* process GaH2I(g) + e⁻ → GaHI(g) + H⁺(g) + 2e⁻: PBE0-D3(BJ)//ωB97X-D3(BJ) (remark: not checked against measurements) thermochemical threshold Eth(0 K) 16.74 eV
* diamond cubic Si (Fd-3m), Ta_i, μ_tot(q = 0) = 1 μB, μ_tot(q = -1) = 0 μB: DD-r2SCAN offset ΔQ of the potential energy curve minima for charge states 0 and -1 0.99 amu^½ Å, max. atomic displacement, 0/-1 0.06 Å
* vitreous Si4O5N2, one H2O molecule, most stable site in a single supercell, center 2.26 Å from the nearest unperturbed host atom, shortest guest–host distance d(H–O) = 2.05 Å: rev-vdW-DF2 on r2SCAN+rVV10 geometries (remark: not checked against measurements; a learned potential made the glass; for the intact gas, which may also react with the glass) ΔE_sol (free gas → dissolved state, negative if exothermic) -0.75 eV
* amorphous In-Ga-Zn oxide (In:Ga:Zn = 4:1:1), O atom (bonded to 3 In; 2.76 Å from the defect) at an O vacancy holding one H (charge -1; as H on metal; the missing O was bonded to 3 In and 1 Ga; nearest metals In at 2.2 Å, In at 2.2 Å, Ga at 2.6 Å, In at 2.9 Å and In at 3.0 Å): HSE06 on r2SCAN geometries (remark: such values missed their lab check; a learned potential made the glass; metals trap two of the electrons, and in HSE06 such forms are almost never as stable as charge +1; includes a lasting rearrangement of the glass) ¹⁷O quadrupolar coupling constant C_Q 4.10 MHz
* the reaction CH3OH* → CH3O* + H* on Mo(110) precovered with 2.3 (Cp) per nm², 1.75 nm² cell: harmonic transition-state theory on RPBE//rev-vdW-DF2 (remark: the barrier may be too high, as the path starts above the reactants' lowest state) log10 of the backward rate constant in site⁻¹ s⁻¹ at 300 °C and unit coverages -1.2
* MgCl2 bulk (R-3m), etch reaction MgCl2(s) + 2 C2H6(g) → Mg(C2H5)2(g) + 2 HCl(g): rev-vdW-DF2//r2SCAN+rVV10 (remark: only r2SCAN+rVV10 has a lab check's verdict) overall reaction energy, normalised to the number of atoms removed 7.12 eV
* Ge (Fd-3m) doped with 1.85 at.% substitutional Sn (8.1×10²⁰ cm⁻³), non-SOC calculation, ordered array of neutral impurities, host at its undoped r2SCAN lattice constants, conduction band edge defined at L: HSE06 on r2SCAN geometries (remark: not checked against measurements) free carriers per dopant in the host bands 0.00, calculated Eg between filled and empty bands (doped supercell, sampled k-points) 0.698 eV
* C_Si substitutional defect at the coincidence-site interface of B20-type CoSi(001) and N-terminated TiN(111), 1 solute per 1.15 nm², 6:15 surface unit cell match, twist angle 0°, TiN strain 1.5% and -2.4%: RPBE (remark: the same calculation in r2SCAN missed its lab check; an idealized interface, with no sites tried inside the TiN; the host has moments that may be an artifact; the interface was relaxed in a higher electronic state) change in ideal work of separation per segregant atom, Rice-Wang thermodynamic model, segregant on the CoSi fracture surface (negative if embrittling) 0.43 eV